Calculated properties

Q: What does LDA give for Ga$_6$AlAs$_4$Sb$_3$ [P1, no. 1]?
A: The calculated gap between filled and empty levels is 0.066 eV.

Q: What does r2SCAN+D3(BJ) give for C substituting for N (next to 1 Ge and 3 Sc) in Sc6ZnGeN8 [P-42m] (1 in 16) (remark: doubtful)?
A: The calculated widest gap near the Fermi level is 1.002 eV.

Q: What does HSE06 give for the (110) surface of Zr-Ag compound Zr$_2$Ag$_3$ [I4/mmm, no. 139] (4.7 Å thick)?
A: The calculated band gap is 0.00 eV.

Task: estimate the HSE12 result for the (10$\bar{1}$0) surface of Mg-Au-Cu-Al compound MgAu$_4$CuAl$_2$ [R$\bar{3}$m, no. 166] (5.1 Å thick).
Answer: calculated band gap 0.00 eV

Task: estimate the PBEsol result for the point defect Co$_\text{Pt}$ (next to 4 Al, 4 Ni and 4 Pt) in Pt-Ni-Al compound Pt$_4$Ni$_3$Al$_2$ [C2/m, no. 12] (1 out of 16).
Answer: density of states within about 0.4 eV of the Fermi level 0.957 states/eV per atom, spin polarisation near the Fermi level -17.48 %, net spin moment of the cell 4.05 μB and largest spin moment on one atom 1.414 μB

Task: estimate the r2SCAN result for FeSeS [P2/m].
Answer: lattice constant a 4.632 Å, lattice constant b 3.485 Å, lattice constant c 5.590 Å, density 6.146 g/cm³, mean distance to the nearest neighbour 2.288 Å and mean distance from Se to its 4 nearest neighbours 2.347 Å

Q: What does PBEsol give for the point defect F$_\text{O}$ (next to 1 Fe and 3 Ti) in ferropseudobrookite (FeTi$_2$O$_5$) (1 out of 30)?
A: The calculated widest gap near the Fermi level is 0.522 eV and the calculated gap between filled and empty levels is 0.000 eV.

Q: What does HSE06 give for Rb$_2$CuAuCl$_6$ (rubidium copper gold chloride) [I4/mmm, no. 139]?
A: The lattice constant a is 7.302 Å, the lattice constant c is 10.84 Å, the density is 3.703 g/cm³, the mean distance to the nearest neighbour is 2.541 Å and the shortest distance between two atoms is 2.154 Å.

Task: estimate the HISS result for high-pressure clinoenstatite (MgSiO$_3$) [C2/c, no. 15].
Answer: calculated widest gap near the Fermi level 7.964 eV and calculated gap between filled and empty levels 7.964 eV
When MgSiO3 (enstatite, Pbca) is measured, the band gap is 8.8 eV (300 K, normal-incidence specular reflectance).

Task: estimate the r2SCAN result for the (100) surface of Y4SiAs2Se [I-4m2] (5.7 Å film).
Answer: mean distance to the nearest neighbour 2.865 Å, distance between the film's outermost nuclei 3.137 Å and shortest distance between two atoms 2.827 Å

Q: What does PBEsol give for the (10$\bar{1}$0) surface of TaFeB (tantalum iron boride) [P$\bar{6}$2m, no. 189] (10.2 Å thick) (remark: doubtful)?
A: The magnetic moment is 0.06 μB/atom.

Task: estimate the PBEsol result for Bi substituting for Sb in CsKAgSb [P21/m] (1 in 8).
Answer: substitution energy 0.28 eV